Computed values

NH₃ on Si(110) terminated by one H atom per surface Si atom, adsorbed without dissociation, 0.80/nm² by ωB97M-V//r2SCAN+rVV10 (remark: not checked against measurements) => E_ads (negative for stable adsorption) -0.18 eV
Si₂H₆ on bare low-quartz SiO₂(0001) with siloxane bridges, adsorbed without dissociation, 0.70/nm² by r2SCAN+rVV10 => deformation energy of the surface 0.00 eV, adsorbate distortion energy 0.02 eV, interaction energy of the strained adsorbate and surface in the distortion/interaction analysis -0.25 eV, nonlocal correlation contribution to the adsorption energy (dispersion) -0.18 eV